| formula | symmetry | theory | energy of mixing from MgSe and MgTe in the Fm-3m structure [meV/atom] |
|---|---|---|---|
| cubic Mg₄TeSe₃ | No. 221 | PET-MAD-S 1.6 (machine-learned potential) | 46.81 |